Computed values

calcium titanate (space group #99) was studied in PBE (remark: without LO-TO splitting), where its highest Γ-point phonon frequency equals 716 cm-1.
AuCu3-type MgPd3 was studied in PBEsol, where its bulk modulus equals 152 GPa.
Na2TaNbO6 (space group #146) (-1% biaxial strain in the (0001) plane) was studied in PBE, where its cell length a equals 5.322 Å, its lattice constant c equals 15.97 Å, its calculated density equals 5.286 g/cm³, its ⟨dNN⟩ equals 1.999 Å, its smallest first-neighbour distance of niobium equals 1.905 Å and its longest Nb–neighbour distance in the first coordination sphere equals 2.121 Å.
Within HSE06@PBE, Ga2AlB2N5 (space group #44) (-2.4% biaxial strain in the (001) plane) is found to have a calculated Eg (direct) of 4.345 eV.